Calculations on SrAu2MgSn (space group I-4m2) with r2SCAN+SOC yield an E_f of -0.68 eV per atom.
Calculations on trigonal RbNaAg2Se2 (space group P-3m1) with GGA-PBEsol yield an E_f of -0.62 eV per atom.
Calculations on monoclinic LaYAg2Te4 (space group P2_1) with r²SCAN yield an E_f of -1.13 eV per atom.
Calculations on tetragonal Fe3Ga2Al (space group P4/mmm) with AM05 yield an E_f of -0.25 eV per atom.